Simulation summary

PET-OMAD-S (machine-learned potential) predicts that Mg₅S₄Se [I4̄m2, No. 119] has a ΔHf of -1.37 eV per atom.
PET-OMat-S (machine-learned potential) gives Nb₃Ru₃SnGeSi₂ [Pm, No. 6] a ΔHf of -0.26 eV per atom.
r2SCAN+SOC predicts that Hf₃TiS₅Se₃ [P3m1, No. 156] (remark: doubtful: it includes the strain energy of another functional's geometry) has a ΔHf of -1.63 eV per atom.
DFT-PBEsol gives InAuS [Pma2, No. 28] (remark: doubtful: it includes the strain energy of another functional's geometry) a ΔHf of 0.01 eV per atom.
DFT (LDA) predicts that HfSn₃O₈ [P2/m, No. 10] has a ΔHf of -2.55 eV per atom.
DFT-PBE predicts that Ge₂ZrTiO₆ [I4mm, No. 107] has a ΔHf of -2.25 eV per atom.
DFT-PBEsol predicts that BaCaTi₂O₆ [Pm, No. 6] has a ΔHf of -3.20 eV per atom.
SevenNet-l3i5 (machine-learned potential) predicts that Sc2AlGaN4 [Pm] has a ΔHf of -1.27 eV per atom.